Calculated properties

A Cd atom occupying an In lattice site in zinc-blende InP (net charge -1 e) was studied in r2SCAN meta-GGA, where its separation between the cadmium atom and each of its 4 nearest phosphorus atoms equals 2.56 Å and its Cd–P stretching force constant for the 4 nearest P neighbors equals 4.2 eV/Å².
An O atom (bonded to 1 In and 3 Zn at 1.94 to 2.40 Å) in amorphous In-Zn oxide (In:Zn = 1:3) (defect-free, quenched sample 2) was studied in LAK on r2SCAN geometries (remark: such values missed their lab check; a learned potential made the glass; the sign means little, as η is near 1), where its C_Q (e²qQ/h) of ¹⁷O equals -1.22 MHz.
Within HISS, F on O's site in amorphous In-Zn oxide (In:Zn = 1:2) (at an O site originally bonded to Zn at 1.96 Å, Zn at 2.03 Å, In at 2.06 Å, In at 2.46 Å) (remark: a learned potential made the glass; not checked against measurements; one site in one model) is found to have a ΔE_rxn of O vacancy filling (½F2 reference, charge 0 → +1, E_F = E_C, negative when favored) of -4.08 eV and a ΔE_rxn of O vacancy filling (½F2 reference, charge +2 → +1, E_F = E_C, negative when favored) of -6.66 eV.
Within HSE06+rVV10 on r2SCAN+rVV10 geometries, In adatom on free-standing 1L 1H-MoSe2 with a V_Mo + 3V_Se defect complex of adjacent sites, cut from the upper face (remark: not checked against measurements; leaving the opening costs more) is found to have a penetration barrier from above, relative to the landing site of 0.30 eV, a penetration barrier from below, relative to the landing site of 0.23 eV and an energy barrier for passing through the monolayer from its lowest-energy site of 0.54 eV.